Meep, on r2SCAN run on Ba3Ru2O9 [R-3m, no. 166], gap: HSE06, wavelength: 365, period: 100, width: 30, height: 150 finished: wire-grid polarizer extinction ratio at 365 nm = 10.9 dB, transmittance of the wire-grid polariser at a wavelength of 365 nm = 62 %
r2SCAN+U+rVV10 run on HfVCl6 [P-31c, no. 163] finished: mass density = 3.75 g cm⁻³, signed distance to the hull of all other phases (positive above) = -19 meV atom⁻¹
r2SCAN+U run on K3MoF6 [Fm-3m, no. 225] finished: mass density = 2.96 g cm⁻³, signed distance to the hull of all other phases (positive above) = 55 meV atom⁻¹; vs expt.: density 3.23 g/cm³ ((NH4)3FeF6 type)
DFT (r2SCAN) run on FeCuAl [P4/nmm] finished: E_form = -0.20 eV per atom
Miller's rule for second-harmonic generation (r2SCAN's χ⁽²⁾, scaled to HSE06's gap) run on Hf3SnO8 [P2, no. 3] finished: effective NLO coefficient at 1064 nm for optimised phase-matching angles = 0.23 pm/V
Boltzmann equation in r2SCAN+rVV10 run on Mg3In2Se6 [R-3m, no. 166], temperature: 300 finished: Tr(κ_L)/3 at room temperature from DFT (r2SCAN) and the Boltzmann transport equation = 3.23 W m⁻¹ K⁻¹, r2SCAN BTE mode-averaged phonon linewidth normalized by frequency at room temperature = 3.64 %, fractional contribution of intermode tunnelling to κ_ph at room temperature from the phonon Boltzmann equation in r2SCAN = 6.55 %
DFT (r2SCAN) run on MnAl2 [I4/mmm] finished: mass density = 4.27 g cm⁻³, cohesive energy = 3.69 eV per atom
r2SCAN, from the optical spectrum run on Ni2BiS [Pmma, no. 51] finished: conduction-electron plasma energy = 3.13 eV